We ran GGA-PBEsol on PbCd2S2Te in Imm2 (remark: doubtful: it relaxed to a cell whose proportions differ from the given one's by over 8%) and found that its formation energy is -0.45 eV/atom.